Calculated properties

formula, case, functional, remark, ionisation energy (mean of both faces) [eV], electron affinity (mean of both faces) [eV], theoretical band gap (counting any surface states) [eV]
a free-standing (112) film of 8 cation layers cut from anatase (I41/amd) TiO2, bare, HSE06 on r2SCAN+rVV10 geometries, not checked against measurements; the k-mesh can miss a band edge, 8.93, 5.15, 3.77